DFT results

crystal  symmetry  case  method  remark  result
CaH6RuSr  F-43m  -  PBEsol  doubtful  hole effective mass (harmonic mean over directions) 8.634 m₀
AsAuS4  C2/c  -  PBEsol  -  hole effective mass (harmonic mean over directions) 1.272 m₀
Na5NpO6  C2/m  ε_biax = +2.25% in the (100) plane, all other strains zero  PBEsol  -  hole effective mass (harmonic mean over directions) 3.260 m₀; strain energy per atom 5.155 meV atom⁻¹; direction-averaged in-plane stress σ_ip (positive for tension) 2.691 GPa
Ga2SeTe2  Imm2  uniaxial strain ε = +0.75% along [100]  r2SCAN  doubtful  hole effective mass (harmonic mean over directions) 0.421 m₀
V2MoO8  Cmm2  -1.5% uniaxial strain along [100]  PBEsol+U  -  hole effective mass (harmonic mean over directions) 1.990 m₀; strain energy per atom 2.130 meV atom⁻¹; uniaxial stress σ (positive in tension) -3.345 GPa
monoclinic AlNbO4  C2/m  +1.6% uniaxial strain along [010]  PBEsol  doubtful  hole effective mass (harmonic mean over directions) 2.927 m₀
Hf4S6Se4Sn  P3m1  under 0.5 GPa  rev-vdW-DF2  -  hole effective mass (harmonic mean over directions) 0.318 m₀
fcc Ar  Fm-3m  at 1.5 GPa  LDA  doubtful  hole effective mass (harmonic mean over directions) 1.504 m₀
Cl5LiSn2  P1  -  HSE06  doubtful  hole effective mass (harmonic mean over directions) 1.042 m₀
MgGa2GeO6  R3  -  r2SCAN  -  hole effective mass (harmonic mean over directions) 1.731 m₀; median photon energy hν for optical transitions 11.11 eV
CCl4  Fdd2  -  r²SCAN+D3(BJ)  -  hole effective mass (harmonic mean over directions) 3.879 m₀
nitrogen  Immm  -  HSE06+D3(BJ)  doubtful  hole effective mass (harmonic mean over directions) 6.880 m₀
BeCd3Mg2S6  P3m1  -  LDA  -  hole effective mass (harmonic mean over directions) 0.469 m₀
Bi2Ge2Se5  -  sheet  PBEsol  -  hole effective mass (harmonic mean over directions) 0.744 m₀
Cl3Li3MoO3  R3  -  r2SCAN  doubtful  hole effective mass (harmonic mean over directions) 0.999 m₀
silver aluminum sulfide  Pna2_1  +3% strain along the [001] axis, no transverse cell relaxation  r²SCAN+SOC  doubtful  hole effective mass (harmonic mean over directions) 1.248 m₀